Calculated properties

crystal, system, theory, remark, ¹⁷O QCC (C_Q) [MHz]
reduced-density amorphous InGaZnO₄ (ρ = 4.75 g cm⁻³), "O atom (bonded to 2 In, 1 Ga and 1 Zn; 3.42 Å from the defect) at an O vacancy (charge +2; the missing O was bonded to 1 In, 1 Ga and 1 Zn; nearest metals Zn at 1.7 Å, In at 2.3 Å, Ga at 2.3 Å, Ga at 3.3 Å and Zn at 3.5 Å)", LAK on r2SCAN geometries, such values missed their lab check; a learned potential made the glass, 2.84